Calculated properties

| formula | symmetry | system | functional | remark | result |
|---|---|---|---|---|---|
| In2Ga2Se3Te | P3m1 | - | PET-MAD-S 1.6+D3(BJ) (machine-learned potential) | - | softest optical mode frequency at q = 0 (negative if unstable) 18.17 cm^-1 |
| SnGe3 | No. 156 | - | DFT (PBE) | doubtful: it includes the strain energy of another functional's geometry | E_form 0.07 eV/atom |
| VAsBr | No. 65 | - | DFT (PBEsol) | - | D_calc 5.498 g/cm³; mean nearest-neighbour (NN) spacing 2.441 Å; unit cell dimension a 8.578 Å; b 8.954 Å; c 3.236 Å; mean distance d_avg of the 3 nearest atoms from the Br site 2.517 Å |
| CaLa2S4 (calcium lanthanum sulphide) | No. 122 | -1% isotropic strain within the (001) plane | vdW-DF2 | - | CBM effective mass 0.58 m_e |
| GeSi7C8 | No. 156 | - | DFT (PBE) | - | CBM effective mass 0.36 m_e |
| MgZnO2 | No. 8 | uniaxial ε_[010] = +2.4%, ε_⊥ = 0 | TPSS | doubtful | hole conductivity effective mass (directional harmonic mean) 0.913 m_e |
| Au5FBr4 | I4/mmm | - | r2SCAN+D3(BJ) | - | average DOS within approximately ±0.2 eV of the Fermi level 0.303 states/eV per atom |
| K2MgHfO4 | C2/m | +2% uniaxial strain along [001], other dimensions held | PBE0@PBE | - | theoretical bandgap energy 6.40 eV |
| BaNi4Sn2 | No. 140 | - | DFT (PBE) | - | E_form -0.28 eV/atom |
| YSc2N3 | No. 164 | under uniaxial strain of -1.6% in the [1-100] direction | hybrid DFT (HSE06) | doubtful: the step to a band edge, which was taken from another method's bands, may not hold here | theoretical bandgap energy 0.85 eV |
| Ba2HfPbO6 | P4/mmm | +2.4% uniaxial strain along [001] | DFT (PBE) | - | volume per atom 15.8 A^3/atom |
| HfZrTa2Si4 | No. 25 | - | DFT (PBEsol) | - | theoretical bandgap energy 0.00 eV |